Computed values

| Compound | Method | Remark | Thermochemical onset at 0 K [eV] |
|---|---|---|---|
| gas-phase electron–CoF2(NH2) collision process yielding the CoF(NH2)⁺ fragment ion, a neutral F atom and 2 free electrons | ωB97M-V//ωB97X-D3(BJ) | not checked against measurements; a ground state's spin is unsure | 12.59 |
| gas-phase dissociative electron attachment e⁻ + BH2(NEtMe) → BH2⁻ + NEtMe | PBE0-D3(BJ)//ωB97X-D3(BJ) | not checked against measurements; a ground state's spin is unsure | 5.07 |